Computed values

extra hydrogen atom in an interstitial position near the boundary between Al2O3 (amorphous) and In2O3(001) (bixbyite), 0.6 Å into the amorphous Al2O3 from interface 2, bonded to 1 O at charge +1, bonded to 2 Al at charge -1
functional: HISS
remark: one site in one model; a metastable level in HSE06; its depth differs with its charge; the same calculation in HSE06 missed its lab check
charge-transition level (0/-1) above the valence band edge of bixbyite In2O3: 2.82 eV

Re-doped Σ5 (210)[001] symmetric tilt grain boundary of bcc W, one solute atom per 0.90 nm²
functional: GGA-PBEsol
remark: the same calculation in r2SCAN missed its lab check
E_seg,min (from a bulk W substitutional site, negative if bound): -0.57 eV

a-As2Se3, one triplet O2 molecule, at one cell's lowest site, centred 3.28 Å from the nearest atom of the undisturbed glass, closest contact O to Se 3.31 Å, at rest
functional: r2SCAN+rVV10
remark: a learned potential made the glass; the search can miss sites where the gas takes an electron or reacts
net AIM charge on the molecule: -0.06 e
ratio of the molecule's spin magnetic moment to its gas-phase value: 0.98
molecular bond length: 1.227 angstrom
maximum atomic displacement of the glass: 0.25 angstrom
deformation energy of the glass: 0.02 eV

hydroxylated α-cristobalite SiO2(101) (single silanols, 4.9 OH/nm²), reaction O-H* + Ge2H6 → O-GeH3* + GeH4 (first ligand exchange; GeH3 = germyl), 1.63 nm² cell
functional: r2SCAN+rVV10
top of the slab's occupied states referenced to vacuum before the step: -8.31 eV
E_LUMO of the slab vs. vacuum (before the step): -1.60 eV
transition-state shift in the cell's outward dipole with respect to the surface before the reaction step: -0.05 e Å

GaF3(01-12) at its fivefold site, reaction GaH* + 2 F* → Ga vacancy + GaHF2(g) at a top Ga atom (originally bonded to 5 F), 2.01 nm² cell
functional: HSE06-D3(BJ)//r2SCAN+rVV10
remark: not checked against measurements; a state may be metastable
desorption energy of the volatile etch product: 3.30 eV

the reaction HCOOH* → HCO* + OH* on Mo(110) precovered with 1.7 (CH3)3CN per nm², 1.75 nm² cell
functional: harmonic transition-state theory on optB88-vdW//rev-vdW-DF2
remark: the same calculation in rev-vdW-DF2 missed its lab check on clean surfaces' barriers
decadic logarithm of the forward rate coefficient in s⁻¹ at 200 °C: 10.9
decadic logarithm of the forward rate coefficient in s⁻¹ at 300 °C: 11.4
decadic logarithm of the forward rate coefficient in s⁻¹ at 400 °C: 11.7
log10(k_rev/s⁻¹) at 300 °C, per site at unit coverages: -2.7

Al2Au (Fm-3m, no. 225), free-standing (110) slab, 2.97 nm thick,, 14 atomic layers
functional: PBEsol + non-self-consistent spin-orbit coupling on rescaled r2SCAN geometries
density of states at the Fermi level: 0.328 states/(eV atom)

fcc Ni, V_Ni–Mo_Ni pair, in the lowest form on its migration path
functional: RPBE
m_loc (solute): -0.2 μB
ΔM_tot (defective minus pristine cell): -4.3 μB

interstitial H in a non-crystalline In-W-Zn mixed oxide (In:W:Zn = 3:1:2 by moles of metal)
functional: HSE
remark: a learned potential made the glass; not checked against measurements; the RPA puts such levels lower in energy; single trapped electrons weren't searched, and may be lower in hybrids
inter-sample SD of the (+1/-1) defect transition level from each charge state's minimum-energy site (non-hydride configurations excluded at q = -1): 0.15 eV
sample-to-sample standard deviation of the ε(+1/-1) charge transition level, each charge state at its most stable site: 0.27 eV

AlSb (F-43m) with a substitutional tellurium concentration of 1.1×10²¹ cm⁻³ (6.25% of the antimony sublattice), periodic array of neutral dopants, at the undoped r2SCAN+rVV10 lattice
functional: r²SCAN
remark: not checked against measurements
spin-orbit-induced change in the band-filling energy EF − Ec of the undoped host at equivalent rigid-band electron doping: -0.001 eV

(0001) surface of β-Si3N4 bearing 6.0 NH2 and 6.0 NH per square nanometer, band of the antisymmetric C-H stretch of CH3 bonded to C (2 modes per cell) at the reacting site after the step N-Hf(NH2)(NEtMe)2* + NH3 → N-Hf(NH2)2(NEtMe)* + HNEtMe (earlier: Hf(NEtMe)4 binds at N-H and loses NEtMe as HNEtMe, then NH3 replaces the grafted group's NEtMe with NH2, releasing HNEtMe), 1.5 nm² cell
functional: rev-vdW-DF2
remark: not checked against measurements; the product may have lower forms
integrated IR absorption intensity per cell, polarised along the surface normal: 8.7 km/mol

Si (Fd-3m, no. 227), Si_i at the undissociated 60° dislocation core, Burgers vector 1/2⟨110⟩, line along ⟨110⟩, glide plane (111), core structure: glide set, with a 5/7 ring and its core atoms paired along the line, one defect per 15.4 Å of line
functional: r²SCAN
remark: this method missed its lab check; the clean dislocation would itself be charged
segregation energy from the bulk (charge state +2) to the dislocation core (charge state 0), Fermi level at mid-gap, sign chosen so that positive means attraction: 2.21 eV

XeF2 adsorbed at the a-HfO2 surface with an F density of 6.7 per nm², coverage 0.84 per nm², reacted: split into Xe (unbound) and 2 × F (on Hf), 2 Xe-F bonds opened
functional: HSE06-D3//r2SCAN+rVV10
remark: not checked against measurements; one small patch, and a learned potential made the glass; the surface is metastable, as it has a lower form; other products may be lower
adsorption energy with surface reaction, referenced to the gas-phase molecule (exothermic negative): -2.48 eV

decomposition of SiHCl3* to SiHCl2* + Cl* over Co/Si-terminated CoSi(100) in the presence of coadsorbed PF3 (4.3 nm⁻²), 1.17 nm² cell
functional: rev-vdW-DF2
remark: this method missed its lab check on clean surfaces' barriers; an adsorbed state may be short-lived; the saddle has no imaginary mode on a rigid slab; an earlier saddle may be higher
intrinsic activation energy of the surface step, from the adsorbed reactant: 1.35 eV

reaction Sc(CH3C(O)CHC(CH2)O)(acac)2* → Sc(acac)2* + CH3C(O)CHC(CH2)O* on Sc/Si-terminated ScSi(010) (axes c < a < b), acac: acetylacetonate
functional: rev-vdW-DF2
remark: the saddle has no imaginary mode on a rigid slab
Sc–O distance in the transition state, breaking bond: 4.12 angstrom
q_Bader(ads) at the TS: -2.98 e
ZPE correction to Ea,fwd: -0.02 eV

bare (0001)-oriented Ru, band of the Ru-C stretch of CH bonded to two C and Ru (mixed with the skeletal bend at CH bonded to two C and Ru; the lower in wavenumber of 2 such; 2 modes per cell) at the reacting site after the step RuCp2 → Ru(C5H5)* + C5H5*, 1.0 nm² cell
functional: rev-vdW-DF2
remark: such values missed their lab check in r2SCAN+rVV10; the product may have lower forms
harmonic freq. (intensity-weighted avg.): 297 1/cm